Calculated properties

| Compound | Symmetry | experimental value | Theory | Result |
|---|---|---|---|---|
| rock salt barium oxide | No. 225 | density = 5.992 g/cm³ (rock salt, 298 K, X-ray density), cohesive energy = 5.09 eV per atom | r2SCAN meta-GGA | density 5.97 g/cm³; energy of cohesion 5.20 eV/atom |
| PtNi₂Co₃ | No. 189 | - | r2SCAN meta-GGA | density 11.77 g/cm³; energy of cohesion 4.90 eV/atom; D(E_F) 0.89 per eV per atom |
| MoCsF₄ | No. 5 | - | r2SCAN meta-GGA | density 4.03 g/cm³; signed distance to the hull of all other phases (positive above) 42 meV/atom; energy of cohesion 4.40 eV/atom |
| CrMn₂TlO₆ | No. 8 | - | r2SCAN+rVV10 | density 5.53 g/cm³; signed distance to the hull of all other phases (positive above) 13 meV/atom; energy of cohesion 5.00 eV/atom |
| V₂TlSe₂ | No. 139 | - | GGA-PBEsol | density 7.71 g/cm³; D(E_F) 0.29 per eV per atom |
| Ti₃C₂O₂ | No. 166 | - | r2SCAN+rVV10 | density 4.41 g/cm³; signed distance to the hull of all other phases (positive above) 136 meV/atom; energy of cohesion 7.03 eV/atom; D(E_F) 0.11 per eV per atom |
| SrSnN2 | Pna21 | - | r2SCAN meta-GGA | density 5.54 g/cm³; signed distance to the hull of all other phases (positive above) 6 meV/atom; energy of cohesion 4.14 eV/atom |
| FeLi₂F₆ | No. 12 | - | r2SCAN+U | density 3.42 g/cm³; signed distance to the hull of all other phases (positive above) 18 meV/atom |
| bismuth chloride | No. 62 | BiCl3 (Pna21): density = 4.75 g/cm³ (printed as specific gravity); BiCl3 (phase not stated): cohesive energy = 2.47 eV per atom (heats of formation) | GGA-PBE | density 4.04 g/cm³; signed distance to the hull of all other phases (positive above) 53 meV/atom; energy of cohesion 2.69 eV/atom |
| perovskite potassium vanadium trifluoride | - | - | r2SCAN+rVV10 | density 3.52 g/cm³; signed distance to the hull of all other phases (positive above) -19 meV/atom; energy of cohesion 4.83 eV/atom |
| TaBaO₂F₃ | No. 129 | - | r2SCAN meta-GGA | density 6.85 g/cm³; signed distance to the hull of all other phases (positive above) 31 meV/atom; energy of cohesion 6.25 eV/atom |
| GaNi₅Ca₃ | No. 74 | - | r2SCAN meta-GGA | density 5.69 g/cm³; signed distance to the hull of all other phases (positive above) 13 meV/atom; energy of cohesion 3.82 eV/atom; D(E_F) 0.38 per eV per atom |